Y3Sc2SiTe5 in C2/m, No. 12, +0.8% biaxial strain in the (010) plane by DFT-HSE06 -> calculated bandgap 0.00 eV
Ge2Sn3ZnO6 in P4mm, No. 99, at 0.5 GPa by evGW@r2SCAN -> calculated bandgap 1.31 eV